Simulation summary

compound & space group & case & functional & result \\
\hline
Hf4ZrS9Se & P3m1, no. 156 & - & HSE06+D3 & theoretical electronic band gap 1.17 eV \\
Nb2WCo5 & Imm2, no. 44 & on the lattice of Nb2WMo5 & HSE06 & magnetization M 1.18 μB/atom \\